Computed values

zinc blende SiGe, Mn-for-Si substitution, an ordered alloy, charge -1, spin 2, about Cs symmetry, nucleus: Mn with 4 Ge at 2.46 to 2.52 Å, part of the defect and with the most spin by DD-PBE0 on HSE06 geometries (remark: may be spin-contaminated) -> Voronoi atomic spin population ρ 4.161 electrons
hexagonal lanthanum(III) oxide in P-3m1, #164, Ge-F pair (Ge<sub>La</sub>–F<sub>O</sub>), charge +1, spin 1/2, on the O site with 6 La at a mean 2.73 Å, about Cs symmetry, nucleus: La with 7 O at 2.34 to 2.70 Å, 3.48 Å from the atom with the most spin by PBEsol on HSE06 geometries (remark: this charge is never the stable one) -> Voronoi atomic spin population ρ 0.007 electrons